Crystal & Case & Theory & Remark & Shortest Fe-Fe distance in the cluster [angstrom] & Distance to the nearest surface O atom [angstrom] & Bader net charge on the supported cluster (positive = electron-deficient) [e] & net Hirshfeld spin moment of the cluster [μ_B] & Adhesion energy of the cluster to the support, without cluster relaxation energy (positive = attractive) [eV] \\
\hline
Fe_6 on hydroxylated monoclinic HfO2(-111) (2.3 terminal, 2.3 bridging OH per nm²) & lowest flat-lying form & r2SCAN+rVV10 & the flat form isn't level & 2.19 & 1.97 & 0.85 & 18.3 & 6.33 \\